- hexagonal Mg3Y3CuSi2 (P-62m, hexagonal): PBEsol lowest optical phonon at the zone centre (negative if imaginary) 116.5 cm⁻¹